At the r2SCAN+D4 level, an ultrathin sheet of GaInSSe (under an in-plane biaxial strain of +1.5%) (remark: doubtful) shows an ionization energy of 6.28 eV.
According to hybrid DFT (HSE06), an ultrathin sheet of SeSn (lattice parameters set to GeSe values) has an ionization energy of 4.38 eV.
According to DFT-PBEsol, an ultrathin sheet of ordered Ge0.5Sn0.5Se2 (lattice parameters set to HfSnSe4 values) has an ionization energy of 5.83 eV.
At the DFT-PBE level, an ultrathin sheet of Bi2Se3 shows an ionization energy of 6.12 eV.